We ran r2SCAN on the substitutional Cl-Cl pair on Mo sites in cubic Mo [Im$\bar{3}$m] (108-atom host supercell) (remark: this method missed its lab check on indium's pairs in Cu and Ag; the two sharing one site, which wasn't tried, may be lower) and found that its binding energy (most stable structure identified, positive for attraction and negative for repulsion) is 1.095 eV.
When one Br atom on free-standing monolayer h-BN with a four-atom hole (one N and its three neighbours) is calculated with RPBE-D3(0) on r2SCAN+rVV10 geometries (remark: barely checked against measurements), the E$_{b}$ (most stable site, vs. free atom, positive when bound) is 1.64 eV.
We ran HSE06-D3(BJ) on r2SCAN+rVV10 geometries on one N atom on free-standing monolayer h-BN with a four-atom hole (one N and its three neighbours) whose 6 rim atoms are replaced by O (remark: barely checked against measurements; a lower state that displaces an atom of the sheet isn't counted) and found that its E$_{b}$ (most stable site, vs. free atom, positive when bound) is 0.08 eV, its deepest-site energy with respect to half a N$_{2}$ molecule is 4.79 eV and its energy relative to an adatom on the pristine sheet, at its deepest site is 0.12 eV.
When the Co_Cu + N_i defect complex in cubic Cu [Fm$\bar{3}$m] (supercell of 108 sites, pair distance 3.12 Å, 3 shared host neighbours, N with 6 neighbouring Cu) is calculated with RPBE on rescaled r2SCAN geometries (remark: not checked against measurements), the binding energy of the complex (positive if association is favoured) is -0.066 eV.
When one Ti atom on free-standing monolayer 1H-MoTe2 with one Te vacancy in the upper face is calculated with r2SCAN+rVV10 (remark: this method missed its lab check), the adsorption energy at the most stable site, relative to the isolated atom (positive = bound) is 5.42 eV, the transition-state energy relative to the isolated atom, for passage through the sheet is -2.14 eV, the energy at the most stable site relative to bulk Ti is -0.55 eV, the energy relative to bulk Ti at the transition state for passing through is 2.74 eV, the energy at the most stable site relative to an adatom on the pristine sheet is -3.60 eV and the energy difference between the penetration transition state and an adatom on the pristine sheet, positive if the transition state is higher is -0.31 eV.
We ran PBEsol on rescaled r2SCAN geometries on the Ge_Si–C_Ni pair with C off-center in orthorhombic NiSi [Pnma] (MnP-type structure, 96-site supercell, pair separation 3.41 Å, ideal site separation 3.93 Å, 1 shared host neighbour(s), C coordinated by 4 Si and 1 Ni) (remark: not checked against measurements; may include binding to the vacancy beside C) and found that its binding energy of the complex (positive if association is favoured) is 0.024 eV.
When the Cu-B pair (Cu on Al's site and interstitial B) in Al [Fm-3m] (108-site supercell) is calculated with PBEsol on rescaled r2SCAN geometries (remark: not checked against measurements; may not be converged with the k-mesh), the binding energy (most stable structure identified, positive for attraction and negative for repulsion) is 0.046 eV.
We ran HSE06+rVV10 on r2SCAN+rVV10 geometries on one Cd atom on free-standing graphene with a divacancy rebuilt as three pentagons and three heptagons (remark: the same calculation in r2SCAN+rVV10 missed its lab check) and found that its adsorption energy at the most stable site, relative to the isolated atom (positive = bound) is 0.19 eV, its transition-state energy relative to the isolated atom, for passage through the sheet is 6.89 eV, its energy at the most stable site relative to an adatom on the pristine sheet is -0.01 eV and its energy difference between the penetration transition state and an adatom on the pristine sheet, positive if the transition state is higher is 7.06 eV.
When the Cu_Ir–O_Ir pair (with O off-center) in cubic Ir [Fm$\bar{3}$m] (108-site supercell, pair separation 2.89 Å, lattice-site separation 2.72 Å, 1 common host neighbor, O coordinated by 3 Ir) is calculated with PBEsol on rescaled r2SCAN geometries (remark: the same calculation in r2SCAN missed its lab check on indium's pairs in Cu and Ag; may include binding to the vacancy beside O), the binding energy of the complex (positive if association is favoured) is 0.121 eV.
We ran HSE06+rVV10 on r2SCAN+rVV10 geometries on one Cd atom on substrate-free monolayer 1H-WSe$_{2}$ with a W-centred vacancy including three of its first-shell Se atoms (cut from the top face) (remark: the same calculation in r2SCAN+rVV10 missed its lab check) and found that its adsorption energy at the most stable site, relative to the isolated atom (positive = bound) is 1.35 eV, its transition-state energy relative to the isolated atom, for passage through the sheet is -0.93 eV, its energy at the most stable site relative to an adatom on the pristine sheet is -1.10 eV and its energy difference between the penetration transition state and an adatom on the pristine sheet, positive if the transition state is higher is -0.69 eV.
We ran r2SCAN on the Mn-O pair (Mn on Co's site and interstitial O) in Co [Fm-3m] (108-site supercell, 3.98 Å apart, sharing 1 host neighbour, O beside 6 Co, parallel moments) (remark: not checked against measurements; r2SCAN overstates cobalt's moment) and found that its binding energy of the complex (positive if association is favoured) is -0.011 eV.
When one Ca atom on free-standing pristine monolayer 1T-ZrS2 is calculated with HSE06+rVV10 on r2SCAN+rVV10 geometries (remark: the same calculation in r2SCAN+rVV10 missed its lab check), the adsorption energy at the most stable site, relative to the isolated atom (positive = bound) is 3.66 eV.
We ran RPBE on rescaled r2SCAN geometries on the Al_Ru–P_Ru defect pair in hexagonal Ru [P6$_{3}$/mmc] (96-site cell, d$_{pair}$ = 4.61 Å, site-to-site distance 4.69 Å, 2 host neighbors in common) (remark: the same calculation in r2SCAN missed its lab check on indium's pairs in Cu and Ag; the interaction reaches far, so further shells and periodic images may matter) and found that its binding energy of the complex (positive if association is favoured) is 0.050 eV.
We ran PBEsol on rescaled r2SCAN geometries on the Ru_Cu + C_i defect complex in tetragonal CuAl$_{2}$ [I4/mcm] (θ-phase, 96 lattice sites per supercell, pair distance 3.92 Å, sharing 1 host neighbour, C sitting next to 4 Al atoms) (remark: not checked against measurements; may not be converged with the k-mesh) and found that its binding energy of the complex (positive if association is favoured) is 0.065 eV.
When one Cd atom on a substrate-free 1T-HfS$_{2}$ single layer with an isolated S vacancy in the upper atomic plane of S is calculated with RPBE on r2SCAN+rVV10 geometries (remark: the same calculation in r2SCAN+rVV10 missed its lab check), the adsorption energy at the most stable site, relative to the isolated atom (positive = bound) is 0.38 eV, the transition-state energy relative to the isolated atom, for passage through the sheet is 3.48 eV, the energy at the most stable site relative to an adatom on the pristine sheet is -0.55 eV and the energy difference between the penetration transition state and an adatom on the pristine sheet, positive if the transition state is higher is 3.30 eV.
When individual V atom on a free-standing 1H-WS$_{2}$ membrane with a defect cut from its upper face by removing one W and three S atoms bonded to it is calculated with rev-vdW-DF2 on r2SCAN+rVV10 geometries (remark: the same calculation in r2SCAN+rVV10 missed its lab check), the adsorption energy at the most stable site, relative to the isolated atom (positive = bound) is 7.07 eV and the energy at the most stable site relative to an adatom on the pristine sheet is -4.86 eV.
When one Ga atom on free-standing monolayer 1T-HfSe2 with two Se vacancies, one in each face and as close as they can be is calculated with rev-vdW-DF2 on r2SCAN+rVV10 geometries (remark: the same calculation in r2SCAN+rVV10 missed its lab check; the empty opening is metastable), the adsorption energy at the most stable site, relative to the isolated atom (positive = bound) is 2.40 eV and the energy at the most stable site relative to an adatom on the pristine sheet is -0.15 eV.
When lone gallium adatom on suspended monolayer 1H-MoSe$_{2}$ with one Mo vacancy and its entire first Se coordination shell of six atoms also vacant is calculated with rev-vdW-DF2 on r2SCAN+rVV10 geometries (remark: the same calculation in r2SCAN+rVV10 missed its lab check; the empty opening is metastable), the adsorption energy at the most stable site, relative to the isolated atom (positive = bound) is 5.25 eV and the energy at the most stable site relative to an adatom on the pristine sheet is -4.12 eV.
We ran HSE06+rVV10 on r2SCAN+rVV10 geometries on isolated V atom on substrate-free 1H-MoSe$_{2}$ single layer with two side-by-side through-thickness Se divacancies (remark: the same calculation in r2SCAN+rVV10 missed its lab check) and found that its adsorption energy at the most stable site, relative to the isolated atom (positive = bound) is 4.59 eV, its transition-state energy relative to the isolated atom, for passage through the sheet is -3.71 eV, its energy at the most stable site relative to an adatom on the pristine sheet is -2.99 eV and its energy difference between the penetration transition state and an adatom on the pristine sheet, positive if the transition state is higher is -2.10 eV.
When a single Cr adatom on free-standing pristine monolayer h-BN under 2% biaxial tensile strain is calculated with r2SCAN+rVV10 (remark: this method missed its lab check), the adsorption energy at the most stable site, relative to the isolated atom (positive = bound) is 0.28 eV, the transition-state energy relative to the isolated atom, for passage through the sheet is 5.31 eV, the energy at the most stable site relative to bulk Cr is 3.47 eV and the energy relative to bulk Cr at the transition state for passing through is 9.06 eV.
When one Y atom on a free-standing InSe monolayer missing one Se atom from its upper face is calculated with rev-vdW-DF2 on r2SCAN+rVV10 geometries (remark: the same calculation in r2SCAN+rVV10 missed its lab check; a lower state that displaces an atom of the sheet isn't counted), the adsorption energy at the most stable site, relative to the isolated atom (positive = bound) is 3.92 eV and the energy at the most stable site relative to an adatom on the pristine sheet is -0.38 eV.
When the N-N pair (interstitial N) in Rh [Fm-3m] (108-site supercell) is calculated with PBEsol on rescaled r2SCAN geometries (remark: not checked against measurements), the binding energy (most stable structure identified, positive for attraction and negative for repulsion) is -0.021 eV.
We ran rev-vdW-DF2 on r2SCAN+rVV10 geometries on S/1H-MoS$_{2}$ (one S atom, pristine free-standing monolayer) (remark: barely checked against measurements) and found that its E$_{b}$ (most stable site, vs. free atom, positive when bound) is 2.13 eV.
When Y/1H-MoTe$_{2}$ free-standing monolayer with one Te2 double vacancy, both Te atoms of a column removed (one Y atom) is calculated with r2SCAN+rVV10 (remark: this method missed its lab check; at its deepest site the atom has taken the place of one Mo, which it pushed off), the adsorption energy at the most stable site, relative to the isolated atom (positive = bound) is 5.28 eV, the energy at the most stable site relative to bulk Y is -0.95 eV and the energy at the most stable site relative to an adatom on the pristine sheet is -3.26 eV.
We ran rev-vdW-DF2 on r2SCAN+rVV10 geometries on one C atom on free-standing graphene with a single C vacancy whose 3 rim atoms are replaced by N (remark: barely checked against measurements) and found that its E$_{b}$ (most stable site, vs. free atom, positive when bound) is 7.72 eV and its energy relative to an adatom on the pristine sheet, at its deepest site is -6.38 eV.
When the interstitial-interstitial H–N complex in cubic Nb [Im$\bar{3}$m] (108-atom host supercell) is calculated with RPBE on rescaled r2SCAN geometries (remark: not checked against measurements; the interaction reaches far, so further shells and periodic images may matter), the binding energy (most stable structure identified, positive for attraction and negative for repulsion) is 0.074 eV.
When the interstitial-interstitial N–O complex in cubic RuAl [Pm$\bar{3}$m] (CsCl structure type, 108 lattice sites, pair separation 3.02 Å, no common host nearest neighbours, N with 2 Al and 4 Ru nearest neighbours, O with 2 Al and 2 Ru) is calculated with r2SCAN (remark: not checked against measurements; the interaction reaches far, so further shells and periodic images may matter), the binding energy of the complex (positive if association is favoured) is -0.305 eV.
We ran rev-vdW-DF2 on r2SCAN+rVV10 geometries on a lone chromium (Cr) atom on free-standing pristine monolayer 1H-MoS$_{2}$, lattice stretched 6% in both in-plane directions (remark: the same calculation in r2SCAN+rVV10 missed its lab check) and found that its adsorption energy at the most stable site, relative to the isolated atom (positive = bound) is 2.06 eV and its transition-state energy relative to the isolated atom, for passage through the sheet is -1.29 eV.
We ran r2SCAN+rVV10 on Pb/1H-MoSe$_{2}$ free-standing monolayer with one Se2 double vacancy, both Se atoms of a column removed (one Pb atom) (remark: this method missed its lab check) and found that its adsorption energy at the most stable site, relative to the isolated atom (positive = bound) is 3.00 eV, its energy at the most stable site relative to bulk Pb is 0.10 eV and its energy at the most stable site relative to an adatom on the pristine sheet is -1.95 eV.
When Ca/1H-MoSe$_{2}$ free-standing monolayer with one Se2 double vacancy, both Se atoms of a column removed (one Ca atom) is calculated with RPBE on r2SCAN+rVV10 geometries (remark: the same calculation in r2SCAN+rVV10 missed its lab check), the adsorption energy at the most stable site, relative to the isolated atom (positive = bound) is 2.51 eV, the transition-state energy relative to the isolated atom, for passage through the sheet is 1.46 eV, the energy at the most stable site relative to an adatom on the pristine sheet is -2.07 eV and the energy difference between the penetration transition state and an adatom on the pristine sheet, positive if the transition state is higher is 1.90 eV.
We ran PBEsol on rescaled r2SCAN geometries on the Ru_Ni–O_Ni pair (with O off-center) in cubic NiAl [Pm$\bar{3}$m] (CsCl-type, supercell with 108 lattice sites, 4.91 Å apart after relaxation, sites 4.05 Å apart in the perfect lattice, no host neighbours in common, O next to 4 Al and 1 Ni atoms) (remark: not checked against measurements; may include binding to the vacancy beside O) and found that its binding energy of the complex (positive if association is favoured) is 0.049 eV.
We ran r2SCAN+rVV10 on one Sn atom on free-standing monolayer 1H-WSe2 with two neighbouring empty Se columns (remark: this method missed its lab check) and found that its adsorption energy at the most stable site, relative to the isolated atom (positive = bound) is 3.68 eV, its transition-state energy relative to the isolated atom, for passage through the sheet is -2.07 eV, its energy at the most stable site relative to bulk Sn is -0.29 eV, its energy relative to bulk Sn at the transition state for passing through is 1.32 eV, its energy at the most stable site relative to an adatom on the pristine sheet is -2.70 eV and its energy difference between the penetration transition state and an adatom on the pristine sheet, positive if the transition state is higher is -1.09 eV.